## a-SiO2 surface, F surface density 4.1 nm⁻², etch step (*O)2SiF2 + F(g) → (*O)SiF3 + *O• (F• breaking the Si-O back bond, from the Si side), Si site, starting bonds (Å): F 1.56, F 1.58, O 1.60, O 1.61, cell 1.45 nm²
rev-vdW-DF2//r2SCAN+rVV10 results
remark: r2SCAN+rVV10 missed its lab check on barriers; one patch of a glass that a learned potential made; one site of one small amorphous model; semilocal DFT tends to lower or remove radicals' barriers; the saddle covers only a later part of the step; the surface is metastable, as it has a lower form
activation barrier (from the start of the path): 0.13 eV
transition-state energy (relative to the separated reactants): -0.71 eV
overall barrier (largest rise from any state to a later one): 0.13 eV

## θ-Al2O3 in C2/m, V_Al, most stable configuration of each charge state
DFT (r2SCAN) results
remark: a doubtful state; not checked against measurements
lowest principal value of the elastic dipole (positive if it expands the crystal) (charge -3, Fermi level at the valence band top): -17.5 eV
middle principal value of the elastic dipole (positive if it expands the crystal) (charge -3, Fermi level at the valence band top): 2.8 eV
highest principal value of the elastic dipole (positive if it expands the crystal) (charge -3, Fermi level at the valence band top): 12.4 eV

## amorphous 3:1:2 indium-gallium-zinc oxide, H atom (of a hydroxyl; nearest O at 0.985 and 1.86 Å; its O has Zn at 2.02 Å (which has 4 O), In at 2.24 Å (5 O)) at interstitial H (charge -1; as a hydroxyl; nearest metals Zn at 2.4 Å, Zn at 2.4 Å, Zn at 2.6 Å, In at 2.6 Å and In at 2.7 Å)
LAK on r2SCAN geometries results
remark: such values missed their lab check, which had only other elements; a learned potential made the glass; it may ionize in a larger cell; metals trap two of the electrons, and in HSE06 such forms are almost never as stable as charge +1
quadrupole coupling C_Q of ²H: 0.239 MHz
field-gradient asymmetry η: 0.04

## N at the W Σ3 (111) symmetric tilt GB with [1-10] tilt axis (bcc), areal solute density 1/0.70 nm⁻²
RPBE results
remark: only its sign in r2SCAN was checked against measurements
Rice-Wang change in the work of separation per solute atom (negative if embrittling) (solute at its most stable site on either fracture surface): 0.00 eV

## gas-phase reaction ZnH(OEt) → ZnH(OH) + C2H4
PBE0-D3(BJ) results
magnitude of the transition state's imaginary frequency: 1626 cm-1
C-H distance in the transition state (breaking bond): 1.533 Å
O-C distance in the transition state (breaking bond): 1.709 Å
O-H distance in the transition state (forming bond): 1.152 Å

## Ta,N-codoped polar orthorhombic HfO2 (Pca2₁) with Ta on 12.5% of cation sites and N on 6.25% of anion sites, fully relaxed Hf28Ta4O60N4 supercell, one special quasi-random structure
DFT (PBEsol) results
remark: not checked against measurements
lattice constant a: 5.216 Å
lattice constant b: 4.999 Å
lattice constant c: 5.035 Å

## Al-site Cu at the Σ11 (113) symmetric grain boundary ([1-10] tilt axis) of L12-type Al3Sc, areal solute density 1/1.11 nm⁻²
DFT (r2SCAN) results
remark: not checked against measurements
Rice-Wang change in the work of separation per solute atom (negative if embrittling) (solute at its most stable site on either fracture surface): -0.03 eV
change in the work of separation per area (solute at its most stable site on either fracture surface): 0.00 J/m²
free-surface segregation energy from a substitutional site in bulk Al3Sc (negative if bound) (solute at its most stable site on either fracture surface): 0.09 eV

## wurtzite-type ZnO with lithium substituted on 4.17% and boron on 4.17% of the cation sites, fully relaxed Zn44Li2B2O48 supercell, one special quasi-random structure
r2SCAN+rVV10 results
remark: this method missed its lab check
optical permittivity perpendicular to c: 4.22
optical permittivity along c: 4.28

## SrIn in Fdd2, r2SCAN-optimized geometry with lattice parameters c < a < b
DFT (PBEsol) results
product ρλ of resistivity and mean free path (constant mean free path, along a): 55.8 ×10⁻¹⁶ Ω m²
product ρλ of resistivity and mean free path (constant mean free path, along b): 86.3 ×10⁻¹⁶ Ω m²
product ρλ of resistivity and mean free path (constant mean free path, along c): 109 ×10⁻¹⁶ Ω m²
product ρλ of resistivity and mean free path (constant mean free path, from the conductivity's mean over directions): 77.5 ×10⁻¹⁶ Ω m²

## amorphous Si2N2O, reaction Si-N + H2O → Si-OH + H-N of one molecule with one Si-N bond, lowest found in a search over such bonds
PBE0-D3(BJ) on r2SCAN+rVV10 geometries results
remark: barely checked against measurements; a learned potential made the glass; probably about 0.2 eV too low, to judge by coupled cluster on molecules
transition-state energy (relative to the free gas and the empty glass): -0.03 eV

## TiN(111), with a full layer of O in the places of the next N, and H on one O in three, reaction O-H* + Ru(EtCp)(NC4H4) → O-Ru(NC4H4)* + EtCpH (Ru(EtCp)(NC4H4) = (ethylcyclopentadienyl)(pyrrolyl)ruthenium), 0.93 nm² cell, gas at 10 Pa
transition-state theory on optB88-vdW//r2SCAN+rVV10 results
remark: r2SCAN+rVV10 missed its lab check on sticking probabilities; the path was followed in a higher electronic state; with estimated vibrations
log10 of the rate constant of the reaction from the adsorbed state in s⁻¹ (250 °C): -8.9

## TiO2 in the rutile structure with Sc on 1 of the Ti sites and Li on 1 of the interstitial sites in 8 formula units, minimum-energy configuration among those examined, symmetry P1, at zero applied stress
r2SCAN+rVV10 results
remark: not checked against measurements
calculated band gap: 2.53 eV

## AlH2I_ads on copper (111)
rev-vdW-DF2 results
remark: this method missed its lab check
adsorption energy (negative if bound): -1.97 eV
formation energy (against Al(s), HI(g) and H2(g)): -2.02 eV

## interstitial-type O defect near the boundary of non-crystalline Al2O3 on non-crystalline InGaZn4O7, host a-Al2O3, depth from interface 2: 2.3 Å, bonded neighbors: 3 Al at q = 0, 3 Al at q = -2
DFT (r2SCAN) results
remark: one site in one model; shallow levels aren't counted; the defect moves or rebonds away from this site
stable charge with the Fermi level at the VBM of amorphous InGaZn4O7: 0.00 e
stable charge with the Fermi level at the CBM of amorphous InGaZn4O7: -2 e

## aqueous reaction H2O + [PH(O)2(OPH(O)(OH))]⁻ → PH(O)(OH)2 + [PH(O)2(OH)]⁻, undissociated solutes at 1 mol L⁻¹ in pure water, no explicit solvent molecules
ωB97M-V/C-PCM//B3LYP-D4 results
remark: checked against only a few measurements
Gibbs energy of reaction at 25 °C: 7.0 kJ/mol

## gaseous thd, name: the neutral radical of the 2,2,6,6-tetramethyl-3,5-heptanedionato ligand
r2SCAN-D4//ωB97X-D3(BJ) results
remark: not checked against measurements
vertical ionization energy: 8.46 eV
adiabatic ionization energy (the cation is rearranged): 6.07 eV
vertical electron affinity: 2.28 eV
anion vertical detachment energy: 3.10 eV

## β-Si3N4(10-10) with 0.8 HCl/nm² adsorbed on the bare surface, reaction HCl(g) → HCl(surface, split or whole), 1.32 nm² surface cell
(RPA+rSE)@PBEsol//r2SCAN+rVV10 results
remark: not checked against measurements; a rebuilt layer, which a real surface needn't reach
mean reaction energy (from zero up to this coverage): -3.98 eV

## gas-phase reaction SbF3 + H2O → SbF2(OH) + HF
transition-state theory on ωB97M-V//PBE0-D3(BJ) results
remark: not checked against measurements; the saddle lies below the separated products; the barrier from the reactants' complex may be much higher
log10 of the rate per molecule in s⁻¹ under 100 Pa of the co-reactant (200 °C): -0.5
log10 of the rate per molecule in s⁻¹ under 100 Pa of the co-reactant (300 °C): 0.1
log10 of the rate per molecule in s⁻¹ under 100 Pa of the co-reactant (400 °C): 0.5

## gas-phase proton-transfer reaction SiCl(CH3)3 + HI → SiI(CH3)3 + HCl
transition-state theory with Eckart tunneling on PBE0-D3(BJ)//ωB97X-D3(BJ) results
remark: the same calculation in ωB97M-V missed its lab check on rates
log10 of the rate constant in cm³ molecule⁻¹ s⁻¹ (100 °C, high-pressure limit): -32.7
log10 of the rate constant in cm³ molecule⁻¹ s⁻¹ (200 °C, high-pressure limit): -28.5
log10 of the rate constant in cm³ molecule⁻¹ s⁻¹ (300 °C, high-pressure limit): -25.8
log10 of the rate constant in cm³ molecule⁻¹ s⁻¹ (400 °C, high-pressure limit): -23.8

## first-order saddle point on the gas-phase protolysis pathway from SiCl(CH3)3 + HCOOH to SiCl(CH3)2(OCHO) + CH4, singlet PES
ωB97X-D3(BJ) results
H-C distance (forming bond): 1.32 Å
H-C Mayer bond order (forming bond): 0.47

## Sn dopant on the Al sublattice at the (11-20)-plane 180° domain wall in wurtzite AlN, (11-20) armchair IDB, defect in the +1 charge state, 107 Å² of wall per defect, wall constrained to stay flat while moving
HSE06 on r2SCAN+rVV10 geometries results
remark: not checked against measurements
barrier for the same area of wall without the defect: 2.017 eV

## gas-phase reaction e + Al(SiH3)Cl2 → SiH3⁺ + AlCl2 + 2e
ωB97M-V//ωB97X-D3(BJ) results
remark: not checked against measurements
thermochemical threshold energy at 0 K: 11.04 eV

## isolated Ge⁰–In⁰ atom pair, b = 0 trajectory on the lowest electronic state found, as a function of relative translational energy
scalar-relativistic Hartree-Fock results
remark: not checked against measurements; the basis may hold a barely bound electron too tightly
distance of closest approach (at 3000 eV): 0.4609 Å

## wurtzite-type Al0.67Sc0.33N with lanthanum substituted on 16.7% of the cation sites, (0001) film, -1% biaxial strain, one Al24Sc16La8N48 SQS, single-domain
DFT (r2SCAN) results
remark: not checked against measurements
elastic constant C11: 211 GPa
elastic constant C12: 126 GPa
elastic constant C13: 116 GPa
elastic constant C33: 211 GPa
elastic constant C44: 66 GPa